First-principles data

Compound & Space group & Method & Remark & E$_{f}$ [eV/atom] \\
\hline
TiAuAl & P-62m & optB86b-vdW & - & -0.46 \\
Ag2 Ba1 Cd1 Zn1 & No. 22 & LDA & doubtful: it includes the strain energy of another functional's geometry & -0.15 \\
C2 Cr1 Nb1 & No. 25 & MS-PBEl & - & 0.13 \\
Cd1 Mg1 Se2 Te1 Zn1 & No. 5 & r²SCAN & - & -0.91 \\